DFT results

- K2HfTeO6 (Fm-3m), Nb substituting for Hf, 1 in 4: DFT (PBEsol) substitutional energy 2.74 eV
- Sn3 Sr5 (Fmmm), Sb substitutional on Sn (8-fold site), 1 of 12 replaced: PET-OMat-S+D3(BJ) (machine-learned potential) substitutional energy -0.82 eV
- Bi4STe5 (P1), As substituting for Te (site 5 of 5), 1 in 15: HSE06+D3(BJ) (remark: doubtful: it includes the strain energy of another functional's geometry) substitutional energy 1.14 eV
- Ag3In (C2/m), Ge substituting for In, 1 in 8: r2SCAN meta-GGA substitutional energy 0.87 eV
- K2CN2 (C2/m), Sr substituting for K, 1 in 14: PET-OMAD-S (machine-learned potential) substitutional energy -1.35 eV
- TiSn3S6Se2 (R-3m), Cl substituting for Se, 1 in 4: vdW-DF2 (remark: doubtful: it includes the strain energy of another functional's geometry) substitutional energy -1.48 eV
- Ba1 O3 Ti1 (C222$_1$), H substitutional on O (site 5 of 5), 1 of 18 replaced: r2SCAN meta-GGA substitutional energy 4.52 eV
- ordered AgCl$_{0.5}$Br$_{0.5}$ (I$\bar{4}$2d), S substitutional on Cl, 1 of 8 replaced: DFT (PBEsol) substitutional energy 1.16 eV